Computed values

Zn2Al2S5 (P21, no. 4) | py-sc-fermi, on r2SCAN's energies with HSE06's band edges (remark: or less) | common logarithm of the number of mobile holes per cubic centimetre at 700 K: 8.6
MgGeAs2 (I-42d), put: Na, on: Mg, density: 19, kelvin: 700, level: hse06-edges | py-sc-fermi, on r2SCAN's energies with HSE06's band edges | common logarithm of the number of mobile holes per cubic centimetre at 700 K: 15.3 | Fermi energy EF above the valence band maximum at 700 K: 0.55 eV
cubic BaZrO3 (Pm-3m, no. 221), put: acceptor, on: cation, density: 19, kelvin: 700, level: hse06-edges | py-sc-fermi, on r2SCAN's energies with HSE06's band edges | common logarithm of the number of mobile holes per cubic centimetre at 700 K: 13.5 | Fermi energy EF above the valence band maximum at 700 K: 1.07 eV
orthorhombic CaTiO3 (Pnma, no. 62), put: acceptor, on: cation, density: 19, kelvin: 700, level: r2scan | py-sc-fermi, on r2SCAN's energies and band edges | common logarithm of the number of mobile holes per cubic centimetre at 700 K: 15.1 | Fermi energy EF above the valence band maximum at 700 K: 0.87 eV